Task: estimate the r2SCAN meta-GGA result for NaBa3NbO6 [R-3c].
Answer: shear elastic modulus 43 GPa and E-modulus 112 GPa

Q: What does rev-vdW-DF2 give for Si2Te3 [P-31m]?
A: The V/N is 28.1 Å3/atom.